Computed values

Task: estimate the PBE+U result for monoclinic BiFe2Na3O6 (C2/m, #12).
Answer: lattice parameter a 5.602 Å, cell length b 9.720 Å, unit-cell parameter c 5.829 Å and lattice angle β of the conventional cell 108.7 deg